| formula | symmetry | functional | wavenumber of the most intense infrared band [cm-1] | IR intensity of the most intense mode [km/mol] | summed IR intensity ΣI_IR [km/mol] | maximum polar LO phonon wavenumber [cm-1] |
|---|---|---|---|---|---|---|
| ScSeS | P-1 | r²SCAN | 231 | 592 | 1760 | 358 |
| Bi3CuO6 | P2/m | r²SCAN | 449 | 1432 | 8726 | 616 |
| In2CrF8 | C2/m | r²SCAN+U and HSE06 | 589 | 553 | 2646 | 675 |
| Sn2O3 | R-3 | r²SCAN+rVV10 and r²SCAN | 466 | 1387 | 3879 | 659 |
| Si-wadeite (K2Si4O9) | - | r²SCAN | 986 | 2792 | 11097 | 1167 |
| Au2GeS3 | Cmc21 | r²SCAN+rVV10 and r²SCAN | 389 | 336 | 950 | 423 |
| SrCa2Se3 | Immm | r²SCAN+rVV10 and r²SCAN | 176 | 509 | 1588 | 254 |
| Sr2YCu2MnO7 | Ima2 | r²SCAN+U and PBEsol+U | 340 | 1012 | 8932 | 700 |
| wurtzite-stannite Cu2ZnGeS4 | Pmn2_1 | r²SCAN | 359 | 236 | 1551 | 397 |
| Cs3W2Cl9 | P63/mmc | r²SCAN+U+rVV10 and HSE06 | 301 | 366 | 1082 | 320 |
| NaFeAs | P4/nmm | r²SCAN and PBEsol+U | 218 | 128 | 341 | 258 |
| KNaNdTaO5 | P4/nmm | r²SCAN | 342 | 2073 | 5431 | 850 |
| AgAlO2 | Pna2_1 | r²SCAN | 847 | 360 | 2286 | 911 |
| La3RhO6 | R-3 | r²SCAN | 339 | 2097 | 8430 | 576 |
| Ca(PF6)F | P-1 | r²SCAN | 762 | 712 | 3052 | 965 |
| SrBe2N2 | I4/mcm | r²SCAN | 918 | 3162 | 5080 | 1093 |
| Ta2O5 | Pbam | r²SCAN | 624 | 3407 | 11430 | 1025 |
| LiBa2GaS4 | P2_1/m | r²SCAN+rVV10 and r²SCAN | 362 | 479 | 3003 | 448 |
| KCaBe2(BO3)2F | P-31c | r²SCAN | 1259 | 4584 | 9744 | 1402 |
| CsTmS2 | R-3m | r²SCAN+rVV10 and r²SCAN | 177 | 1063 | 1393 | 298 |
| double perovskite Y2NiMnO6 | - | r²SCAN+U and HSE06 | 460 | 1168 | 8807 | 697 |
| La3AlVSe7 | P63 | r²SCAN+rVV10 and HSE06 | 169 | 589 | 3394 | 396 |
| CuGeIrS4 | Imma | r²SCAN | 255 | 266 | 1010 | 401 |
| Sr5P8 | C2/m | r²SCAN+rVV10 and r²SCAN | 444 | 1297 | 6237 | 474 |